First-principles data

Sn diffusion along the coincidence interface of Cu(111) with Ti(0001), matched at 4:3 surface cells, rotated by 30°, Ti strained by -0.6% and -0.6% by DFT (PBEsol) (remark: the same calculation in r2SCAN missed its lab check; an idealized interface; may depend on the cell's width) => migration barrier of the pair of substitutional Sn and a vacancy on Cu sites (along [-101]) 0.89 eV, migration barrier of the pair of substitutional Sn and a vacancy on Cu sites (along [1-21]) 0.89 eV